r²SCAN gives Fe2CoGaN (space group P4/mmm, #123) a wavelength of the dip in R(λ) of 500 nm and a R at the reflectance dip of 44 %.
r²SCAN predicts that La2Ir3Al9 (space group Cmcm, #63) has an imaginary part of the dielectric constant due to interband transitions at 3 eV of 20 and an imaginary part of the dielectric constant due to interband transitions at 5 eV of 11.